Simulation summary

With r²SCAN+rVV10, we obtain for Ba12RhPt5 (space group C2/m) a (ρλ)_max (worst transport axis) of 70.0 ×10⁻¹⁶ Ω m².
Calculations on YFe2SiP (space group I4mm, tetragonal) with r2SCAN (remark: With all its spins parallel, the crystal lies 16 meV per spin above this order in r2SCAN, which is far less than in the model. So its spins don't follow the model, and none of these values can be relied on) yield an average spin moment per Fe atom including induced moments of 1.9 μ_B.
Calculations on BaNiBiAs (space group P4/nmm, tetragonal) with r²SCAN+rVV10 yield an absorption cross section per unit volume of a small sphere in water from 400 to 700 nm of 27 μm²/μm³ and an absorption cross section per unit volume of a small sphere in water from 700 to 1350 nm of 3.8 μm²/μm³.
With r2SCAN, we obtain for SrMgPt2Ga4 (space group Amm2) (remark: metallic, and in good metals electrons carry most of the heat) a Wiedemann–Franz electronic thermal conductivity at 300 K of 27 W/m·K, a bulk-to-shear modulus ratio of 2.23, a speed of longitudinal sound waves of 3.81 km/s, a v_t of 2.02 km/s, an average acoustic velocity of 2.25 km/s, a Debye temperature T_D of 252 K and a minimum lattice thermal conductivity κ_min of 0.62 W/m·K.
Calculations on Na2CuP4O12 (space group C2/c) with r2SCAN yield a Cu magnetic moment of 0.74 μ_B.
Calculations on C16H10N4 (space group C2) with r²SCAN+SOC yield a valence-band spin splitting Δ_v of 0.00 meV and a conduction-band spin splitting of 0.00 meV.
With HSE06, we obtain for Cs2InTiI6 (space group C2/m, monoclinic) a theoretical smallest direct gap of 1.75 eV and a theoretical band gap with SOC of 1.69 eV.
Calculations on Ni3RhSe4 (space group P-43m, cubic) with r2SCAN yield a CIELAB lightness L* of 78, a CIELAB a* of 3, a CIELAB b* of 4 and a chroma C* of 5.
Calculations on scandium monophosphide (ScP) (space group P63/mmc, hexagonal) with r2SCAN yield an electronic density of states at the Fermi level N(E_F) of 0.11 per eV per atom.
Calculations on Cu2Cr3TaS8 (space group Pmma, orthorhombic) with r2SCAN yield an average QTAIM charge of Cu of 0.61 e, an average QTAIM charge of Cr of 1.39 e, an average QTAIM charge of Ta of 2.13 e and an average QTAIM charge of S of -0.94 e.
With r²SCAN+rVV10, we obtain for EuYb2SbI3 (space group P4/mmm) a formation energy per atom of -1.6 eV/atom.
With r2SCAN, we obtain for SiPN3 (space group P21, monoclinic) an average volume of silicon atoms by Bader partitioning of 3.1 Å³, an average volume of phosphorus atoms by Bader partitioning of 3.4 Å³ and an average volume of nitrogen atoms by Bader partitioning of 16.5 Å³.
Calculations on La2Pt4Ge3Si (space group P-4m2, tetragonal) with r2SCAN yield a Re(ε) at 633 nm of -2.1 and an imaginary dielectric function ε_2(633 nm) of 13.
Calculations on HfPt2Zn (space group I4/mmm, tetragonal) with r2SCAN yield a plasma energy of 1.91 eV, a Fermi velocity v_F (rms) of 5.60 ×10⁵ m/s, a ρλ of 79.4 ×10⁻¹⁶ Ω m², a plasma frequency along the direction where it is lowest of 1.86 eV, a maximum Drude plasma frequency of 2.01 eV and a ρλ product along the best axis of 70.4 ×10⁻¹⁶ Ω m².
With r²SCAN+rVV10, we obtain for C11H16Ag4I4N4 (space group P2/c, monoclinic) a number of electrons in occupied 1s states per H atom of 0.7, an occupied H 1s band center relative to the valence band maximum of -5.85 eV, a number of electrons in occupied 5p states per I atom of 5.5 and an occupied I 5p band center relative to the valence band maximum of -1.96 eV.
With r2SCAN, we obtain for Ca3Ni2Cu2Sb4 (space group P-3m1, trigonal) an atomic volume of 23 Å³ per atom.